DFT results

When Ca on Al's site next to Cl on O's site in alpha-Al2O3 [R-3c] (charge +1, spin 1/2, about C1 symmetry, nucleus: Cl with 3 Al at 2.13 to 2.24 Å and 1 Ca at 2.51 Å, part of the defect, 6.03 Å from the atom with the most spin) is calculated with r²SCAN on HSE06 geometries, the ³⁵Cl NQCC is 15.8 MHz and the site spin magnetisation (Voronoi-cell integration) is 0.004 electrons.